First-principles data

(110) Ti$_2$In$_2$O$_7$ surface (space group #12), slab thickness = 5.2 Å by MS-B86bl → E$_{vac}$ − E$_{CBM}$ 3.8 eV